First-principles data

As₃Ga₂In₄P₃ [Cm]
functional: r2SCAN meta-GGA
mean distance from Ga to its 4 nearest neighbours: 2.432 Å

Al₆As₇Ga₂P [Cm]
functional: GGA-PBE
mean distance from Ga to its 4 nearest neighbours: 2.473 Å
mean distance from Al to its 4 nearest neighbours: 2.471 Å

Al₂AsGa₂Sb₃ [Pm]
functional: GGA-PBEsol
mean distance from Ga to its 4 nearest neighbours: 2.607 Å

As₂Ga₃InSb₂ [Fmm2]
functional: GGA-PBE
mean distance from Ga to its 4 nearest neighbours: 2.603 Å

Al2GaNb3N8 [Pm]
functional: GGA-PBE
mean distance from Ga to its 4 nearest neighbours: 1.970 Å
mean distance from Al to its 4 nearest neighbours: 1.902 Å

Ga₃In₂N₆Sc [Cm]
functional: GGA-PBEsol
mean distance from Ga to its 4 nearest neighbours: 1.975 Å
mean distance from Sc to its 4 nearest neighbours: 2.097 Å

AlGaIn₂N₄ [Pm]
functional: GGA-PBEsol
mean distance from Ga to its 4 nearest neighbours: 1.957 Å
mean distance from In to its 4 nearest neighbours: 2.149 Å

Ga8P7Sb [Cm]
functional: GGA-PBE
mean distance from Ga to its 4 nearest neighbours: 2.424 Å

ordered In₀.₅Ga₀.₅N [Cm]
functional: GGA-PBE
mean distance from Ga to its 4 nearest neighbours: 1.999 Å

Be2Al3GaO8 [Pm]
functional: GGA-PBE
mean distance from Ga to its 4 nearest neighbours: 1.845 Å
mean distance from Al to its 4 nearest neighbours: 1.784 Å

Al₂GaIn₅P₈ [Fmm2]
functional: GGA-PBEsol
mean distance from Ga to its 4 nearest neighbours: 2.391 Å

AlBGa₂N₄ [Amm2]
functional: GGA-PBEsol
mean distance from Ga to its 4 nearest neighbours: 1.929 Å

Al₂GaIn₃N₆ [Cm]
functional: GGA-PBEsol
mean distance from Ga to its 4 nearest neighbours: 1.994 Å
mean distance from Al to its 4 nearest neighbours: 1.922 Å

AlGa₂In₃N₆ [Cm]
functional: r2SCAN meta-GGA
mean distance from Ga to its 4 nearest neighbours: 1.969 Å
mean distance from In to its 4 nearest neighbours: 2.161 Å

AlGaIn₂O₆ [Cm]
functional: GGA-PBEsol
mean distance from Ga to its 4 nearest neighbours: 1.883 Å
mean distance from Al to its 4 nearest neighbours: 1.923 Å

ordered Al₀.₅Ga₀.₅N [Cm]
functional: GGA-PBE
mean distance from Ga to its 4 nearest neighbours: 1.971 Å

Ga2BP3 [Pm]
functional: GGA-PBE
mean distance from Ga to its 4 nearest neighbours: 2.339 Å

AlBi₂Ga₃Sb₂ [C2]
functional: GGA-PBE
mean distance from Ga to its 4 nearest neighbours: 2.742 Å
mean distance from Al to its 4 nearest neighbours: 2.743 Å

Al₂As₅GaIn₂ [C2]
functional: GGA-PBEsol
mean distance from Ga to its 4 nearest neighbours: 2.460 Å
mean distance from Al to its 4 nearest neighbours: 2.464 Å

In4AlGaP3As3 [Cm]
functional: r2SCAN meta-GGA
mean distance from Ga to its 4 nearest neighbours: 2.458 Å
mean distance from Al to its 4 nearest neighbours: 2.467 Å

AlGa₅Sb₆ [Pm]
functional: DFT-LDA
mean distance from Ga to its 4 nearest neighbours: 2.625 Å

AlAs₃Ga₃Sb [Pmm2]
functional: r2SCAN meta-GGA
mean distance from Ga to its 4 nearest neighbours: 2.517 Å

AlAs₂Ga₃PSb [Cm]
functional: GGA-PBE
mean distance from Ga to its 4 nearest neighbours: 2.517 Å
mean distance from Al to its 4 nearest neighbours: 2.509 Å

Al₂GaInO₆ [Cm]
functional: GGA-PBEsol
mean distance from Ga to its 4 nearest neighbours: 1.842 Å
mean distance from In to its 4 nearest neighbours: 2.123 Å